Simulation summary

## O vacancy plus Cl close to the interface between Al₂O₃ and the (0001) face of Al₀.₂₅Ga₀.₇₅N, 0.8 Å from the Ga-face Al₀.₂₅Ga₀.₇₅N (0001) interface (interface 1) into the amorphous Al₂O₃
r2SCAN results
remark: one site in one model; a nearby site is lower; a lower state of another sort isn't counted; a lower structure may be missing; not checked against measurements
binding energy of Cl in the p-type limit (EF at the Al₀.₂₅Ga₀.₇₅N VBM, free-atom reference, positive if bound): 1.23 eV
energy cost of removing the bound Cl as a free atom with EF at mid-gap of Al₀.₂₅Ga₀.₇₅N: 2.68 eV

## SiO2 on Si0.75Ge0.25(001) strained to Si, Si dangling bond (backed by two Si and one Ge, a model of the Pb1 centre) with added Cl near the interface, 1.0 Å into the Si0.75Ge0.25 from interface 1
r2SCAN results
remark: one site in one model; the site was built around H, so may be tight; a lower structure may be missing; its depth differs with its charge; not checked against measurements
energy required to remove the Cl atom to a free neutral atom at fixed defect charge 0: 3.20 eV
binding energy of Cl in the p-type limit (EF at the Si₀.₇₅Ge₀.₂₅ VBM, free-atom reference, positive if bound): 3.20 eV
energy cost of removing the bound Cl as a free atom with EF at mid-gap of Si₀.₇₅Ge₀.₂₅: 3.20 eV
binding energy with respect to free atomic chlorine for a Fermi level at the Si₀.₇₅Ge₀.₂₅ conduction-band edge (positive means favourable): 3.19 eV